First-principles data

[HSE06 ΔSCF on r2SCAN+rVV10 geometries] amorphous Si₂N₂O with surface densities of 1.7 NH₂, 3.4 OH and 3.4 NH per nm², O atom (in C2HF3O2; bonded to H and C; accepting an H bond from O) of reacted CF3COOH (inserted into a surface Si-N bond), adsorbed at a surface density of 0.85 × 10¹⁴ per cm² (remark: its lab check passed, but had no case like this; one small patch, and a learned potential made the glass; the surface is metastable, as it has a lower form; other products may be lower): O 1s core-level binding energy (CLBE, from the surface's pre-adsorption vacuum level, aligned to one measured peak) = 538.75 eV, O 1s chemical shift referenced to the substrate's own O 1s line = 2.43 eV
[PBEsol ΔSCF on r2SCAN+rVV10 geometries] bare Pd(111), O atom (bonded to Ru) of intact adsorbed RuO4, coverage 0.95 per nm² (remark: its lab check passed, but had no case like this; a charge-transfer final state, so the main line may lie higher): O 1s binding energy (referenced to the Fermi level, calibrated to one measured line) = 529.26 eV
[HSE06 ΔSCF on r2SCAN+rVV10 geometries] bare monoclinic-phase ZrO₂ (1̄11) substrate, surface O atom (bonded to H and 2 Zr; 0.1 Å above the adsorbate-free surface's top heavy atom) beside reacted CF3COOH (split into C2F3O2 (on Zr) and H (on O)), adsorbed at a surface density of 0.75 × 10¹⁴ per cm² (remark: its lab check passed, but had no case like this; other products may be lower): O 1s core-level binding energy (CLBE, from the surface's pre-adsorption vacuum level, aligned to one measured peak) = 536.82 eV, O 1s chemical shift referenced to the substrate's own O 1s line = 1.64 eV
[HSE06 ΔSCF on r2SCAN+rVV10 geometries] TiO₂(001) (anatase, hydroxylated, terminal OH at 4.7 nm⁻²), surface O atom (bonded to H and 2 Ti; 1.2 Å below the adsorbate-free surface's top heavy atom) beside intact adsorbed MoF6, adsorbed at a surface density of 0.78 × 10¹⁴ per cm² (remark: its lab check passed, but had no case like this; the real surface's full reconstruction is left out; at best metastable, as a reacted form is lower): O 1s core-level binding energy (CLBE, from the surface's pre-adsorption vacuum level, aligned to one measured peak) = 537.29 eV, O 1s chemical shift referenced to the substrate's own O 1s line = 1.53 eV
[HSE06 ΔSCF on r2SCAN+rVV10 geometries] hydroxylated m-HfO₂(1̄11) slab with 2.3 singly coordinated and 2.3 bridge-bonded OH groups per nm² of surface, surface O atom (bonded to 2 Hf; accepting an H bond from N; 0.7 Å below the adsorbate-free surface's top heavy atom) beside reacted Ta(NtBu)(NEt2)3 (turned into C16H40N4Ta (with H from the slab, on O)), adsorbed at a surface density of 0.57 × 10¹⁴ per cm² (remark: its lab check passed, but had no case like this; other products may be lower): O 1s core-level binding energy (CLBE, from the surface's pre-adsorption vacuum level, aligned to one measured peak) = 534.03 eV, O 1s chemical shift referenced to the substrate's own O 1s line = -1.16 eV
[r2SCAN ΔSCF] amorphous SiO2 between TaN(001) electrodes with 4.0 more O per nm², O atom (bonded to 1 Si at 1.60 Å and 1 Ta at 1.88 Å with an angle of 176°; 3.1 Å from the defect's centre; 1.8 Å into the amorphous SiO2 from the electrode's outer plane) at O on N's site (in the electrode's outer plane) in a stack (remark: atoms' shifts narrowly missed their lab check; one small model of the interface; the oxide's binding energies are probably too high): O 1s BE (vs. EF, calibrated to one measured line) = 530.97 eV
[PBEsol ΔSCF on r2SCAN+rVV10 geometries] zinc-blende ZnS(110) with a monolayer of H₂S (one per top-layer Zn) that is one-third dissociated to SH and H, O atom (bonded to Mo; accepting an H bond from S; one of 2 alike) of intact adsorbed MoO2Cl2, adsorbed at a surface density of 0.82 × 10¹⁴ per cm² (remark: its lab check passed, but had no case like this; the surface is metastable, as it has a lower form; less sure, as electrons probably drifted into a level that the hole pulls down): O 1s core-level binding energy (CLBE, from the surface's pre-adsorption vacuum level, aligned to one measured peak) = 535.90 eV
[RPBE ΔSCF on r2SCAN+rVV10 geometries] fully oxygen-covered TiN(111), with the O adatoms extending the N sublattice and a third of them carrying H, surface O atom (bonded to 3 Ti, and to Zn of the adsorbate; 0.1 Å below the adsorbate-free surface's top heavy atom; one of 3 alike) beside the adsorbed product of the step O-H* + ZnEt2 → O-ZnEt* + C2H6, adsorbed at a surface density of 1.08 × 10¹⁴ per cm² (remark: its lab check passed, but had no case like this; an idealized termination; the product may have lower forms): O 1s binding energy (referenced to the Fermi level, calibrated to one measured line) = 530.25 eV
[PBEsol ΔSCF on r2SCAN+rVV10 geometries] bare Ir(111), O atom (bonded to C and Ir; one of 3 alike) of intact adsorbed Ir(acac)3, coverage 0.63 per nm² (remark: its lab check passed, but had no case like this; a charge-transfer final state, so the main line may lie higher): O 1s binding energy (referenced to the Fermi level, calibrated to one measured line) = 532.05 eV
[PBEsol ΔSCF on r2SCAN+rVV10 geometries] α-cristobalite SiO2(101) with 4.9 single silanols per nm², O atom (in C3H7O2V; bonded to C and V; accepting an H bond from O) of the adsorbed product of the step O-VO(OiPr)2* + H → O-VO(OiPr)* + iPrOH (earlier: VO(OiPr)3 binds at O-H and loses OiPr as iPrOH), coverage 0.61 per nm² (remark: its lab check passed, but had no case like this; the product may have lower forms): O 1s core-level binding energy (CLBE, from the surface's pre-adsorption vacuum level, aligned to one measured peak) = 536.61 eV, O 1s chemical shift referenced to the substrate's own O 1s line = -1.33 eV
[PBEsol ΔSCF on r2SCAN+rVV10 geometries] bare β-Ga2O3(010), O atom (bonded to C; O-C 1.13 Å) of intact adsorbed Mo(CO)6, coverage 0.73 per nm² (remark: its lab check passed, but had no case like this; the surface is metastable, as it has a lower form; less sure, as electrons probably drifted into a level that the hole pulls down): O 1s core-level binding energy (CLBE, from the surface's pre-adsorption vacuum level, aligned to one measured peak) = 540.27 eV, O 1s chemical shift referenced to the substrate's own O 1s line = 3.85 eV
[RPBE ΔSCF on r2SCAN+rVV10 geometries] adsorbate-free W(110), O atom (bonded to H, and to 3 W of the surface) of intact adsorbed OH, adsorbed at a surface density of 0.88 × 10¹⁴ per cm² (remark: its lab check passed, but had no case like this): O 1s binding energy (referenced to the Fermi level, calibrated to one measured line) = 532.68 eV
[r2SCAN ΔSCF on r2SCAN+rVV10 geometries] amorphous Al2O3 with 7.2 F per nm², O atom (bonded to C, and to Al of the surface) of intact adsorbed W(CO)6, coverage 0.90 per nm² (remark: its lab check passed, but had no case like this; one small patch, and a learned potential made the glass; the surface is metastable, as it has a lower form): O 1s core-level binding energy (CLBE, from the surface's pre-adsorption vacuum level, aligned to one measured peak) = 540.36 eV, O 1s chemical shift referenced to the substrate's own O 1s line = 2.64 eV, initial-state term of ΔEB(O 1s) relative to the substrate line = 3.01 eV, final-state contribution to the O 1s core-level shift relative to the substrate peak = -0.37 eV
[PBEsol ΔSCF on r2SCAN+rVV10 geometries] hydroxylated bixbyite In2O3(111), with 3.4 bridging OH per nm², surface O atom (bonded to H and In, and to Zn of the adsorbate; 0.8 Å above the adsorbate-free surface's top heavy atom) beside the adsorbed product of the step O-ZnEt* + H2O → O-Zn(OH)* + C2H6 (earlier: ZnEt2 binds at O-H and loses Et as C2H6), coverage 0.56 per nm² (remark: its lab check passed, but had no case like this; the product may have lower forms): O 1s core-level binding energy (CLBE, from the surface's pre-adsorption vacuum level, aligned to one measured peak) = 536.23 eV, O 1s chemical shift referenced to the substrate's own O 1s line = 2.17 eV
[LAK ΔSCF on r2SCAN geometries] orthorhombic-phase Hf₀.₅Zr₀.₅O₂ with TiN(111) top and bottom electrodes and 5.6 O atoms added per nm², O atom (bonded to 1 Si at 1.65 Å, 1 Zr at 2.11 Å and 1 Hf at 2.12 Å; bonded to the added Si; 3.8 Å into the orthorhombic Hf0.5Zr0.5O2 from the electrode's outer plane that the polarization points away from) at Si on Zr's site (3.2 Å into the orthorhombic Hf0.5Zr0.5O2 from the electrode's outer plane that the polarization points away from) in a stack (remark: atoms' shifts narrowly missed their lab check; one small model of the interface; the oxide has a head-to-head domain wall; the oxide's binding energies are probably too high): O 1s BE (vs. EF, calibrated to one measured line) = 532.28 eV
[RPBE ΔSCF on r2SCAN+rVV10 geometries] adsorbate-free Co(0001), O atom (bonded to 3 Co of the surface; one of 2 alike) of the adsorbed product of the step O2 → O* + O* (O2 dissociates at its O-O bond), adsorbed at a surface density of 1.19 × 10¹⁴ per cm² (remark: the product may have lower forms): O 1s binding energy (referenced to the Fermi level, calibrated to one measured line) = 529.38 eV
[HSE06 ΔSCF on r2SCAN+rVV10 geometries] hydroxyl-terminated wurtzite ZnO(0001) with bridging OH at a surface density of 5.6 nm⁻², surface O atom (bonded to H and Zn, and to In of the adsorbate; 0.5 Å above the adsorbate-free surface's top heavy atom) beside the adsorbed product of the step O-H* + In(acac)3 → O-In(acac)2* + Hacac, adsorbed at a surface density of 0.92 × 10¹⁴ per cm² (remark: its lab check passed, but had no case like this; the slab has an unscreened polarization field; the slab's own field lowers the top's lines by roughly 0.2 eV against the substrate's; the product may have lower forms): O 1s core-level binding energy (CLBE, from the surface's pre-adsorption vacuum level, aligned to one measured peak) = 534.69 eV, O 1s chemical shift referenced to the substrate's own O 1s line = 1.57 eV
[PBEsol ΔSCF on r2SCAN+rVV10 geometries] hydroxylated h-La₂O₃(0001) with 10.0 OH nm⁻², surface O atom (bonded to H and 2 La; accepting an H bond from O, donating an H bond to O; 0.4 Å below the adsorbate-free surface's top heavy atom) beside the adsorbed product of the step OH* + H2O2 → OOH* + H2O, adsorbed at a surface density of 0.83 × 10¹⁴ per cm² (remark: its lab check passed, but had no case like this; one of several forms of this termination; the surface is metastable, as it has a lower form; the product may have lower forms; a little less sure, as it converged slowly): O 1s core-level binding energy (CLBE, from the surface's pre-adsorption vacuum level, aligned to one measured peak) = 534.46 eV
[r2SCAN ΔSCF on r2SCAN+rVV10 geometries] β-Si3N4(0001) with 6.0 NH2 and 6.0 NH per nm², O atom (in Cl2OV; bonded to V) of the adsorbed product of the step N-H* + VOCl3 → N-VOCl2* + HCl, coverage 0.67 per nm² (remark: its lab check passed, but had no case like this; the product may have lower forms; less sure, as electrons probably drifted into a level that the hole pulls down): O 1s core-level binding energy (CLBE, from the surface's pre-adsorption vacuum level, aligned to one measured peak) = 535.02 eV
[PBEsol ΔSCF on r2SCAN+rVV10 geometries] a-Ta₂O₅ with OH coverage of 4.7 nm⁻², surface O atom (bonded to H and Ta, and to Ti of the adsorbate; donating an H bond to O; 1.2 Å below the adsorbate-free surface's top heavy atom) beside the adsorbed product of the step O-H* + TiCl4 → O-TiCl3* + HCl, adsorbed at a surface density of 0.79 × 10¹⁴ per cm² (remark: its lab check passed, but had no case like this; one small patch, and a learned potential made the glass; the surface is metastable, as it has a lower form; the product may have lower forms): O 1s core-level binding energy (CLBE, from the surface's pre-adsorption vacuum level, aligned to one measured peak) = 536.10 eV, O 1s chemical shift referenced to the substrate's own O 1s line = 0.76 eV
[PBEsol ΔSCF on r2SCAN+rVV10 geometries] bare cubic TaN(100), distorted, O atom (bonded to 2 O) of intact adsorbed O3, coverage 0.65 per nm² (remark: its lab check passed, but had no case like this; the thin slab distorts; the surface is metastable, as it has a lower form; the slab is probably too thin, so it may be 0.4 eV off; at best metastable, as a reacted form is lower): O 1s binding energy (referenced to the Fermi level, calibrated to one measured line) = 532.51 eV
[LAK ΔSCF on r2SCAN geometries] W(110)/amorphous Al₂O₃/W(110) with an excess of 6.2 O atoms nm⁻², O atom (bonded to 3 Al at 1.73 to 1.82 Å; 2.8 Å from the defect's centre; 3.3 Å into the amorphous Al2O3 from the electrode's outer plane) at N on O's site (1.2 Å outside the electrode's outer plane) in a stack (remark: atoms' shifts narrowly missed their lab check; one small model of the interface; the stack has a lower, rebuilt form; the oxide's binding energies are probably too high): O 1s BE (vs. EF, calibrated to one measured line) = 531.93 eV
[r2SCAN ΔSCF on r2SCAN+rVV10 geometries] adsorbate-free Cu(111), O atom (bonded to C and Si, and to Cu of the surface; one of 2 alike) of intact adsorbed SiMe2(OMe)2, adsorbed at a surface density of 1.14 × 10¹⁴ per cm² (remark: its lab check passed, but had no case like this; the hole is probably overscreened in this small cell): O 1s binding energy (referenced to the Fermi level, calibrated to one measured line) = 532.84 eV
[HSE06 ΔSCF on r2SCAN+rVV10 geometries] a-InGaZnO₄ with OH coverage of 6.9 nm⁻², O atom (in BClHO; bonded to H and B; donating an H bond to O) of the adsorbed product of the step O-BCl2* + H2O → O-BCl(OH)* + HCl (earlier: BCl3 binds at O-H and loses Cl as HCl), adsorbed at a surface density of 0.86 × 10¹⁴ per cm² (remark: its lab check passed, but had no case like this; one small patch, and a learned potential made the glass; the surface is metastable, as it has a lower form; the product may have lower forms): O 1s core-level binding energy (CLBE, from the surface's pre-adsorption vacuum level, aligned to one measured peak) = 536.84 eV, O 1s chemical shift referenced to the substrate's own O 1s line = 2.31 eV